Calculated properties

A neutral vacant Cd site in stannite Cu2CdSnS4 (32-atom cell) was studied in r²SCAN, where its mean outward shift of the defect site's first shell of neighbours equals -0.151 Å and its largest shift of a host atom equals 0.153 Å. Within r²SCAN, a neutral vacant As site in tetragonal In4N2PAs (I-42m) (32-atom cell) is found to have a mean outward shift of the defect site's first shell of neighbours of -0.217 Å and a largest shift of a host atom of 0.240 Å.